## PuI2Br6 [C2/c]
r2SCAN+rVV10 results
formation energy: -0.86 eV/atom

## monoclinic Hf3 Rb4 S14 [#15]
r2SCAN+rVV10 results
energy above hull: 0.0 meV/atom
cohesive energy: 4.46 eV/atom
density: 4.02 g/cm³
formation energy with spin-orbit coupling: -1.293 eV/atom

## orthorhombic Au5 Ca2 Zn4 [#71]
DFT-r2SCAN results
nearest neighbours (Au–Zn): 2.56 Å
nearest neighbours (Ca–Zn): 3.19 Å

## hexagonal Co3 Ru1 Sc2 [#194]
DFT-r2SCAN results
volume: 14.3 Å³/atom